First-principles data

TiAlC₂ (space group #166), (101̄0) slab, 3.6 Å film
functional: PBE
⟨d_NN⟩: 1.948 angstrom
film thickness (nucleus to nucleus): 3.133 angstrom
shortest interatomic contact: 1.703 angstrom

SrFe₂As₂ (space group #139), (101) slab, 11.3 Å film
functional: PBE
remark: doubtful
⟨d_NN⟩: 2.478 angstrom
film thickness (nucleus to nucleus): 10.23 angstrom
shortest interatomic contact: 2.253 angstrom

bct Sn (space group #139), (110) slab, 15.1 Å film
functional: PBE
⟨d_NN⟩: 3.219 angstrom
film thickness (nucleus to nucleus): 12.18 angstrom
shortest interatomic contact: 3.187 angstrom

W₃Ge₂Si₄ (space group #12), (010) slab, 6.8 Å film
functional: LDA
⟨d_NN⟩: 2.522 angstrom
film thickness (nucleus to nucleus): 4.945 angstrom
shortest interatomic contact: 2.472 angstrom

TiSi (space group Cmmm), (010) surface, 10.3 Å film
functional: r2SCAN
⟨d_NN⟩: 2.630 angstrom
film thickness (nucleus to nucleus): 8.489 angstrom
shortest interatomic contact: 2.629 angstrom

corundum-type In2O3 (space group R-3c), (0001) surface, 7.2 Å film
functional: LDA
⟨d_NN⟩: 2.041 angstrom
film thickness (nucleus to nucleus): 4.836 angstrom
shortest interatomic contact: 1.967 angstrom

TaGe₂, film with its surfaces parallel to the (0001) planes, about 9 Å thick, with Si for the outermost Ge
functional: PBEsol
⟨d_NN⟩: 2.586 angstrom
thickness t measured between outermost atomic centres: 6.901 angstrom
distance from a substituted site to the nearest host atom in the film: 2.684 angstrom

ScNbP2Br2 (space group Pm), sheet, 1 layer
functional: PBE+D3(BJ)
⟨d_NN⟩: 2.511 angstrom
thickness t measured between outermost atomic centres: 3.158 angstrom
unit cell dimension a: 3.641 angstrom
cell length b: 6.585 angstrom

Cu₂GaAl₂ (space group #156), (112̄0) slab, 4.1 Å film
functional: PBEsol
⟨d_NN⟩: 2.486 angstrom
film thickness (nucleus to nucleus): 2.301 angstrom
shortest interatomic contact: 2.479 angstrom

Zr2Au (space group I4/mmm), (100) surface, 8.3 Å film
functional: PBE
⟨d_NN⟩: 2.941 angstrom
film thickness (nucleus to nucleus): 6.391 angstrom
shortest interatomic contact: 2.897 angstrom

TaC (space group #186), (112̄0) slab, 3.4 Å film
functional: PBE
⟨d_NN⟩: 2.015 angstrom
film thickness (nucleus to nucleus): 1.951 angstrom
shortest interatomic contact: 1.995 angstrom

4H-Ag, (0001) slab, 7.1 Å film
functional: PBEsol
⟨d_NN⟩: 2.852 angstrom
film thickness (nucleus to nucleus): 4.667 angstrom
shortest interatomic contact: 2.852 angstrom

Si₅C (space group #44), (100) slab, 7.1 Å film
functional: PBEsol
⟨d_NN⟩: 2.005 angstrom
film thickness (nucleus to nucleus): 5.885 angstrom
shortest interatomic contact: 1.801 angstrom

Mg₃ZnO₄ (space group #166), (112̄0) slab, 4.5 Å film
functional: PBE
⟨d_NN⟩: 2.051 angstrom
film thickness (nucleus to nucleus): 2.961 angstrom
shortest interatomic contact: 1.990 angstrom

epsilon-FeSi-type NiSi, (001) slab, 4.5 Å film
functional: PBEsol
⟨d_NN⟩: 2.273 angstrom
film thickness (nucleus to nucleus): 2.824 angstrom
shortest interatomic contact: 2.255 angstrom

TiTe2 (space group R3m), sheet, 1 layer
functional: rev-vdW-DF2
⟨d_NN⟩: 2.793 angstrom
thickness t measured between outermost atomic centres: 3.576 angstrom
unit cell dimension a: 3.717 angstrom